Simulation summary

crystal; symmetry; system; functional; remark; result
reaction SiHN(CH3)2* → SiN(CH3)2* + H* on Si-terminated ZrSi2(021) (axes c < a < b); -; -; rev-vdW-DF2; not checked against measurements; ΔE of reaction with adsorbates at infinite separation -0.66 eV
B–C pair (neutral atoms, isolated); -; energies in the center-of-mass system, collision at zero impact parameter, lowest state found; scalar-relativistic LDA; not checked against measurements; "minimum internuclear distance at a collision energy of 1 eV 1.021 Å; minimum internuclear distance at a collision energy of 3 eV 0.979 Å; minimum internuclear distance at a collision energy of 10 eV 0.878 Å; minimum internuclear distance at a collision energy of 30 eV 0.724 Å; minimum internuclear distance at a collision energy of 100 eV 0.4868 Å; minimum internuclear distance at a collision energy of 300 eV 0.3136 Å"
InGaZnO4 (IGZO); P2/m; Al–N complex (Al_Zn–N_O), Ga and Zn ordered in rows, charge +1, spin 1/2, on the O site with 2 Ga and 2 Zn at a mean 2.03 Å, about Cs symmetry, nucleus: Ga with 4 O at 1.87 to 2.17 Å and 1 N at 1.96 Å, 1.96 Å from the atom with the most spin, mean of 2 alike; PBEsol on HSE06 geometries; -; "CQ(⁶⁹Ga) 11.7 MHz; integrated spin magnetization in the atom's Voronoi volume -0.006 electrons"
gaseous Zn(dmae); -; name: (2-dimethylaminoethoxo)zinc; ωB97M-V//ωB97X-D3(BJ); -; "Zn 4s weight in the excess-electron MO of the rearranged anion 65 %; O 2p weight in the excess-electron MO of the rearranged anion 20 %; proportion of the rearranged anion's extra-electron orbital not accounted for by shells occupied in the isolated atoms 9 %; RMS radius of the excess-electron orbital in the rearranged anion 2.1 Å"
the reaction AlH2* → AlH* + H* on Al-terminated γ-TiAl(110); -; -; RPBE//rev-vdW-DF2; this method puts whole depositions too far uphill; ΔE of reaction with adsorbates at infinite separation -0.46 eV
Si(111) with every top Si atom bearing a single H; -; etch step (*Si)SiH3 + HCl(g) → *SiH + SiH3Cl(g) (HCl breaking the last Si-Si back bond), periodic surface cell, 1.15 nm² in area; RPBE//r2SCAN+rVV10; r2SCAN+rVV10 missed its lab check on barriers; "activation energy from the adsorbed state 1.59 eV; ΔETS (relative to the separated reactants) 1.65 eV; activation energy of the reverse reaction, measured from the adsorbed products 2.30 eV; Ea,overall (largest rise from any state to a later one, incl. desorption) 1.65 eV"
Si-N cleavage by F⁻(aq) + NH4⁺(aq) in Si(NH2)2(OH)-NHSiH3 (SiN cluster model); -; associative reaction path, 1 M etchant as a preformed complex, 3 added explicit waters; ωB97M-V/SMD//B3LYP-D4; "this method missed its lab check; probably overstates the barrier, as another protonated group would leave first; ωB97M-V's Si-N barriers are far below those from measured etch rates"; "Gibbs free energy barrier at 25 °C (largest rise from the reactants or any preceding minimum) 55.9 kJ mol⁻¹; lg(k/s⁻¹) per bond from Eyring theory at 25 °C and c(preassociated etchant) = 1 mol/L 3.0"
antipolar orthorhombic (Pbca) Hf0.5Zr0.5O2 with W on 12.5% of the cation sites and compensating vacancies on 6.25% of the cation sites; -; stress-free, one quasi-random Zr14Hf12W4O64 cell; r2SCAN+rVV10; -; "ECN(O) 3.1; average first-shell bond length of O 2.092 Å"
molybdenum ad-atom on a single freestanding sheet of 2H-phase MoTe2; -; -; dielectric-dependent range-separated hybrid r2SCAN; "the defect holds the carrier little better than the perfect sheet does; the same atoms are lower as another defect; a charge is only barely stable; such values missed their lab check"; "ε(-/0) − Ev 1.82 eV; Ec − ε(-/0) 0.09 eV; ε(0/-1) vs. vacuum -3.58 eV"
LiPd; P-6m2; structure optimized with r2SCAN; PBEsol + Boltzmann transport with a constant mean free path; "the same calculation in r2SCAN missed its lab check; so anisotropic that a polycrystal's value can lie far from the mean"; "apparent carrier density 1/(e·abs(⟨RH⟩)) at 295 K 5.39 ×10²² cm⁻³; Hall mobility per nm of mean free path at 295 K 1.05 cm² V⁻¹ s⁻¹"
IrSi; Pnma; O migration by the interstitial mechanism, in the fastest direction, along [010], under 1 bar of O2, as if the solution stayed dilute and no compound formed; PBEsol + harmonic transition-state theory on rescaled r2SCAN geometries and vibrations; "not checked against measurements; one hop wasn't confirmed by a DFT saddle, so a barrier may be higher"; "log10 permeability in atoms/(m·s) at 100 °C 13.2; log10 permeability in atoms/(m·s) at 400 °C 15.0; log10 permeability in atoms/(m·s) at 800 °C 15.8"
He–Re pair (neutral atoms, isolated); -; lowest-energy electronic solution found, vs. two non-interacting atoms; scalar-relativistic r2SCAN; "not checked against measurements; lacks spin-orbit coupling, which matters here"; "interatomic potential energy U(r) at r = 0.6 Å 143.0 eV; interatomic potential energy U(r) at r = 0.7 Å 84.38 eV; interatomic potential energy U(r) at r = 0.8 Å 51.62 eV; interatomic potential energy U(r) at r = 0.9 Å 32.27 eV; interatomic potential energy U(r) at r = 1 Å 20.37 eV; interatomic potential energy U(r) at r = 1.1 Å 12.98 eV"
tetragonal (P42/nmc) ZrO2 with In on 6.25% of the cation sites and compensating vacancies on 1.56% of the O sites; -; stress-free, one quasi-random Zr30In2O63 cell; HSE06; not checked against measurements; computed bandgap energy (counting any defect levels) 5.2 eV
O-vacancy defect near the Hf0.5Zr0.5O2(100) (orthorhombic)/SiO2 (amorphous) interface; -; site 3.0 Å inside orthorhombic Hf0.5Zr0.5O2, counted from interface 2, coordinated to 2 Hf and 1 Zr; HSE06; "one site in one model; this method missed its lab check"; "vertical level above valence band of orthorhombic Hf0.5Zr0.5O2 (charge +2 to +1) 5.29 eV; E(q = +1, geometry of q = +2) − E(q = +1, relaxed geometry) 1.07 eV; vertical level above valence band of orthorhombic Hf0.5Zr0.5O2 (charge +1 to +2) 2.95 eV; E(q = +2, geometry of q = +1) − E(q = +2, relaxed geometry) 1.27 eV; 1D configuration coordinate offset ΔQ, charge states +2/+1 4.0 amu^½ Å"
Ge-doped polar orthorhombic ZrO2 (Pca2₁) with Ge on 6.25% of cation sites; -; uniform switching through the tetragonal structure, (001) film, ε_biax = -3%, one quasirandom Zr30Ge2O64 cell; r2SCAN; not checked against measurements; "ferroelectric switching barrier 43.8 meV per formula unit; energy difference between the reversed and initial states at fixed dopant positions 9.8 meV per formula unit; Ps along c (ΔP/2) 54.5 μC/cm2"
adsorbate-free TiN(100) paired with non-crystalline SiO2 bearing 4.1 OH per square nanometre; -; "initial uptake of Mo(C6H6)2 after the inhibitor bis(dimethylamino)dimethylsilane (100 Pa; a layer with a one-molecule gap in each cell wherever it stays), precursor partial pressure 10 Pa"; transition-state theory on r2SCAN+rVV10 (no better than guessing on published processes); "this method missed its lab check on sticking probabilities; first steps on ideal surfaces, not a film's selectivity; one patch of a glass that a learned potential made; the limits are for a further step that takes 1 s or no time; the slab has a lower form; this approach missed its lab check on selectivity; uptake on SiO2 is rough; uptake on TiN(100) is rough"; "lower limit of lg(r_TiN(100)/r_SiO2) at 350 °C 8.7; upper limit of the base-10 logarithm of the uptake rate on TiN(100) relative to SiO2 at 350 °C 9.9"